Simulation summary

compound  space group  system  functional  result
ZrPt6Sn  P4/mmm  W substituting for Zr, 1 in 4  r2SCAN  length of lattice vector a 4.014 Å; unit-cell parameter c 8.047 Å; avg. dopant–NN distance (12 neighbors) 2.773 Å; relative change in mean atomic volume -0.607 %
Cd2MgO6Zn3  Pm, no. 6  In substitutional on Cd (site 1 of 2), 1 in 4  r2SCAN  length of lattice vector a 5.739 Å; unit-cell parameter b 3.324 Å; unit-cell parameter c 8.307 Å; avg. dopant–NN distance (4 neighbors) 2.084 Å; relative change in mean atomic volume 0.334 %
La3O12Ti4  Amm2, no. 38  -  r2SCAN  length of lattice vector a 7.775 Å; unit-cell parameter b 7.729 Å; unit-cell parameter c 7.837 Å
NiCu2Al2  R-3m  Co substituting for Ni, 1 in 7  r2SCAN  length of lattice vector a 2.682 Å; unit-cell parameter c 30.97 Å; avg. dopant–NN distance (12 neighbors) 2.599 Å; relative change in mean atomic volume 0.510 %